{"compound": "GeAsSe", "space_group": "C2/m", "system": "self-trapped hole (STH)", "method": "r2SCAN+rVV10", "remark": "no self-trapped carrier was found", "trapping energy [eV]": 0.00}
{"compound": "Ti4Ba2O9F2", "space_group": "C2/m", "system": "Cr substituting for Ti, atomic position 4i: 0.17, 0, 0.23", "method": "r2SCAN with HSE06 band edges", "remark": "further charges may be stable", "unpaired electrons (charge +2)": 0.00, "unpaired electrons (charge +1)": 1, "unpaired electrons (charge 0)": 2, "unpaired electrons (charge -1)": 3}